Calculated properties

Crystal; Space group; System; Theory; Remark; Result
Ge diffusion in bulk fcc Cu; -; -; GGA-PBEsol; the same calculation in r2SCAN missed its lab check; Q (formation + migration) 1.88 eV
molybdenum–barium neutral-atom pair in isolation; -; lowest electronic state found, interaction energy divided by the bare nuclear Coulomb repulsion; scalar-relativistic r2SCAN; not checked against measurements; "Coulomb screening factor for atoms 2.4 Å apart -1.2e-05; Coulomb screening factor for atoms 2.6 Å apart -3.7e-05"
scission of surface-bound Rh(CH2CHCH2)2 into surface-bound Rh(CH2CHCH2) and CH2CHCH2 on the Al/Rh termination of RhAl(110); -; -; harmonic transition-state theory on optB88-vdW//rev-vdW-DF2; the same calculation in rev-vdW-DF2 missed its lab check on barriers; "log10 of the forward rate constant in s⁻¹ at 200 °C 8.4; log10 of the forward rate constant in s⁻¹ at 300 °C 9.4; log10 of the forward rate constant in s⁻¹ at 400 °C 10.1; base-10 logarithm of the per-site reverse rate constant in s⁻¹ at 300 °C and unit coverages 8.6"
the gas-phase dissociative electron attachment e⁻ + SeH(NEtMe) → Se(NEtMe)⁻ + H; -; -; PBE0-D3(BJ)//ωB97X-D3(BJ); not checked against measurements; thermochemical threshold at 0 K 1.26 eV
bare (010) surface of NiSi (space group Pnma, b < a and b < c); -; "surface Ni atom (bonded to H and 4 Si, and to Si of the adsorbate; 0.1 Å above the adsorbate-free surface's top heavy atom) beside reacted trisilylamine (split into H7NSi3 (on Ni and Si), H (on Si) and H (on Ni)), at a coverage of 0.89/nm²"; r2SCAN ΔSCF on r2SCAN+rVV10 geometries; "its lab check passed, but had no case like this; the thin slab distorts; the surface is metastable, as it has a lower form; other products may be lower"; "ΔEB(Ni 2p3/2) relative to the substrate line -0.50 eV; Ni 2p3/2 CLS in the initial-state approximation, relative to the substrate peak -0.44 eV; final-state component of the Ni 2p3/2 CLS (referenced to the substrate line) -0.06 eV"
amorphous In-Ga-Zn oxide (In:Ga:Zn = 1:1:2); -; "Ga atom (bonded to 4 O; 2.56 Å from the defect) at interstitial H (charge -1; as a hydroxyl; nearest metals Zn at 2.3 Å, Zn at 2.4 Å, In at 2.5 Å, Ga at 2.6 Å and Ga at 2.8 Å)"; r²SCAN; "not checked against measurements; a learned potential made the glass; it may ionize in a larger cell; metals trap two of the electrons, and in HSE06 such forms are almost never as stable as charge +1; without the cell's charged background, about 0.2 eV higher per unit of positive charge; with the core hole its sign may differ"; "Ga 1s binding energy shift without final-state effects, relative to the Ga average in the defect-free film -0.05 eV; defect-induced initial-state shift in the Ga 1s binding energy of the same atom -0.36 eV"
clean (110) surface of tungsten; -; "MoOCl4 adsorbed on a full inhibitor layer of 3-hexyne (bound by hexyne → C6H9* + ½ H2; 3.4 per nm²), less one molecule per cell,, cell footprint 1.48 nm²"; optB88-vdW//r2SCAN+rVV10; not checked against measurements; molecular adsorption energy, E(surface + molecule) − E(surface) − E(molecule) -2.97 eV
perovskite-type BiScO3; -; space group R3c, zero stress, pseudocubic axes with a ≤ b ≤ c; PBEsol on r2SCAN+rVV10 geometries; not checked against measurements; "average Born effective charge of O along the a axis -2.85 e; mean O BEC along b -2.85 e; site-averaged BEC of O along c -2.85 e"
dissociative electron attachment to gas-phase CH3CF2 forming CH3⁻ and CF2; -; parent molecule: 1,1-difluoroethyl radical; ωB97M-V//ωB97X-D3(BJ); not checked against measurements; thermochemical threshold at 0 K 2.44 eV
amorphous In-Ga-Zn oxide (In:Ga:Zn = 1:3:2); -; "O atom (bonded to 1 Ga and 2 Zn; 3.28 Å from the defect) at interstitial H (charge +1; as a hydroxyl; nearest metals Zn at 2.4 Å, In at 2.4 Å, Zn at 2.5 Å, Zn at 2.7 Å and Zn at 2.7 Å)"; LAK on r2SCAN geometries; "such values missed their lab check; a learned potential made the glass"; oxygen-17 quadrupolar coupling C_Q 3.96 MHz
the reaction CH3C(CH2)CH3* → CH3C(CH)CH3* + H* on Rh(111); -; -; harmonic transition-state theory on rev-vdW-DF2; this method missed its lab check on barriers; "log10 of the forward rate constant in s⁻¹ at 200 °C 9.8; log10 of the forward rate constant in s⁻¹ at 300 °C 10.4; log10 of the forward rate constant in s⁻¹ at 400 °C 10.8; base-10 logarithm of the per-site reverse rate constant in s⁻¹ at 300 °C and unit coverages 8.2; log10 of the reaction probability per incident gas molecule at 300 °C 0.0"
gas-phase ion-pair formation e⁻ + ZnEt(NiPr2) → ZnEt⁻ + NiPr2⁺ (rearranged) + e⁻; -; -; ωB97M-V//ωB97X-D3(BJ); not checked against measurements; thermochemical threshold at 0 K 7.38 eV
HfCl4 adsorbed on silicon (100)-(2×1) terminated with one Br per dimer atom; -; associative (non-dissociative) adsorption at 0.85 nm⁻²; RPA@PBEsol//r2SCAN+rVV10; not checked against measurements; binding energy to the surface (negative if bound) -0.31 eV
gas-phase reaction Ga(SiCl3)Cl2 → GaCl2 + SiCl3; -; -; PBE0-D3(BJ); not checked against measurements; "BDE at 298 K 265.7 kJ mol⁻¹; reaction entropy change at 298 K, 1 bar 169 J/(mol K)"
perovskite-type KNbO3; -; (001) film at +3% biaxial strain, space group Amm2; r2SCAN+rVV10; not checked against measurements; "normalised weight w_O at the valence band edge 1; Nb contribution to the conduction band minimum 0.84; O contribution to the conduction band minimum 0.15"
clean (110) surface of molybdenum; -; "reaction Ru(EtCp)2 → C14H17Ru* + H* (by C-H scission; Ru(EtCp)2 = bis(ethylcyclopentadienyl)ruthenium) at a full inhibitor layer of bis(dimethylamino)dimethylsilane (bound by SiMe2(NMe2)2 → SiC6H17N2* + ½ H2; 2.0 per nm²), supercell area 1.54 nm², p_gas = 10 Pa"; transition-state theory on rev-vdW-DF2//r2SCAN+rVV10; "not checked against measurements; an unconfirmed saddle; assumes that the H is carried off; the inhibitors move aside, over an unknown barrier; with estimated vibrations"; "common logarithm of the net per-site reaction rate in s⁻¹ at 150 °C, competition from other reactions ignored -3.9; common logarithm of the net per-site reaction rate in s⁻¹ at 250 °C, competition from other reactions ignored -3.4; common logarithm of the net per-site reaction rate in s⁻¹ at 350 °C, competition from other reactions ignored -3.1"
excess Mo atom in non-crystalline Ru50Ti50; -; optimized from starting points in the largest free-volume pockets, avg. over sites; RPBE on r2SCAN geometries; "the same calculation in r2SCAN missed its lab check; a learned potential made the glass; single hops understate the barrier to diffusion"; min Em (single hop) 1.15 eV
bare TiN(100) surface; -; "surface Ti atom (bonded to 5 N and H; 0.1 Å below the adsorbate-free surface's top heavy atom) beside intact adsorbed SiHMe3, at a coverage of 0.86/nm²"; r2SCAN+rVV10; -; "d_min(Ti–N) 2.04 Å; longest Ti-N bond distance 2.13 Å; internuclear distance of the titanium-hydrogen bond 2.07 Å"
dissociation of adsorbed IrH(CO) into adsorbed Ir(CO) and H on Ir(111); -; -; rev-vdW-DF2; this method missed its lab check; forward activation barrier from the adsorbed reactant 0.30 eV
(2×1)-reconstructed Si0.5Ge0.5(100) with each dimer atom capped by a single H; -; "surface Si atom (bonded to Si and 2 Ge, and to C of the adsorbate; level with the adsorbate-free surface's top heavy atom) beside reacted C2H4 (turned into C2H5 (with H from the slab, on Si)), at a coverage of 0.82/nm²"; r2SCAN+rVV10; "one random arrangement of the alloy; other products may be lower"; "d_Si-Si 2.36 Å; d_min(Si–Ge) 2.40 Å; longest Si-Ge bond distance 2.46 Å; substrate–adsorbate bond distance d(Si–C) 1.89 Å"
amorphous InGaZnO4; -; "In atom (with a share of the trapped electrons; neighbours O at 2.11, 2.16 and 2.34 Å; nearest metal Ga at 2.62 Å; 1.58 Å from the defect) at an O vacancy (charge 0; the missing O was bonded to 1 In, 1 Ga and 1 Zn; nearest metals In at 1.6 Å, Ga at 1.6 Å, Zn at 2.7 Å, Zn at 3.1 Å and Ga at 3.4 Å)"; r2SCAN ΔSCF; "not checked against measurements; a learned potential made the glass"; In 3d core-level binding energy shift relative to the In average in the defect-free film -0.12 eV
gas-phase reaction GaMe2Br → GaMeBr + Me; -; -; a collision-limit estimate on ωB97M-V//PBE0-D3(BJ); not checked against measurements; "log10 k∞ (s⁻¹), upper bound, 200 °C -16.0; log10 k∞ (s⁻¹), upper bound, 300 °C -10.0; log10 k∞ (s⁻¹), upper bound, 400 °C -5.8"
the gas-phase ion-pair formation e⁻ + MoCp2(OH) → MoCp(OH)⁺ + Cp⁻ + e⁻; -; -; PBE0-D3(BJ)//ωB97X-D3(BJ); not checked against measurements; thermochemical threshold at 0 K 7.44 eV
AlCo; Pm-3m, cubic; Cl bound to the Co vacancy, Cl adjacent to 8 Al and 5 Co; r²SCAN; "not checked against measurements; run without spin, though r2SCAN would give the crystal moments; the small cell strains the interstitial, raising its energy"; "binding energy Eb between the vacancy and the Cl interstitial (zero-point vibrations omitted, positive if binding is favourable) 3.91 eV; vacancy trapping energy of interstitial chlorine with zero-point correction (positive when trapping is favorable) 3.95 eV"